Computed values

Within r2SCAN+U, tetragonal NaO4VY in P-42_1m is found to have a formation energy of -3.0 eV/atom.
cubic perovskite BaCrO3 in Pm-3m was studied in r²SCAN, where its net magnetic moment equals 0.0 μB/atom.
orthorhombic Ba3H2O6Ti3 in Cmcm was studied in r²SCAN, where its density equals 5.33 g/cm³, its energy above competing phases equals 12 meV/atom, its cohesive energy equals 5.57 eV/atom and its states at Fermi level equals 0.26 per eV per atom.
Within r²SCAN, monoclinic Au3Mn2Si in P2_1 is found to have a volume of 15 Å³/atom.